Simulation summary

r2SCAN+rVV10 gives an unsupported 8-cation-layer Hf$_{0.5}$Zr$_{0.5}$O$_2$ (112) slab cleaved from the tetragonal P42/nmc phase (Miller indices referred to a 3.6 × 3.6 × 5.2 Å cell, alternating Hf and Zr planes, 3 O adsorbed as peroxide per 37 Å² cell on each surface) (remark: not checked against measurements; it may have no barrier to the lower form; only metastable) a mean bond length of peroxide O bound to 3 cations (at the face with the lower vacuum level) of 2.16 Å and a mean Bader charge of peroxide O bound to 3 cations (at the face with the lower vacuum level) of -0.79 e. r2SCAN+rVV10 gives a free-standing (110) film of 8 cation layers cut from monoclinic (P21/c) HfO2 (with 3 × (O added as a peroxide) on each face per 38 Å² cell) (remark: not checked against measurements) a mean bond length of peroxide O bound to 3 cations (at the surface) of 2.25 Å and a mean Bader charge of peroxide O bound to 3 cations (at the surface) of -0.75 e.